DFT results

Si2H6* → 2 SiH3* on O-precovered Ru(0001) (11.8 O/nm²), 1.02 nm² cell by r2SCAN+rVV10//rev-vdW-DF2 (remark: not checked against measurements; it may split as it lands) → reaction energy (each species adsorbed separately) -1.57 eV
dissociation of adsorbed CHOH into adsorbed COH and H on Mo(111) by RPBE//rev-vdW-DF2 (remark: not checked against measurements) → reaction energy (each species adsorbed separately) -0.41 eV
amorphous SiO2 with 4.1 OH per nm², carrying the product of Ru(chd)(CO)3 → Ru(chd)(CO)2* + CO, reaction Ru(chd)(CO)2* + H2 → Ru(chd)(CO)(H2)* + CO (with the co-reactant's H-H bond parted), 1.45 nm² cell by HSE06-D3(BJ)//r2SCAN+rVV10 (remark: not checked against measurements; one patch of a glass that a learned potential made; the precursor's own reaction is doubtful; the slab has a lower form) → reaction energy (from the separated reactants to the adsorbed products) 1.10 eV, reaction energy (from the separated reactants to the separated products) 1.23 eV, desorption energy of the gaseous product 0.13 eV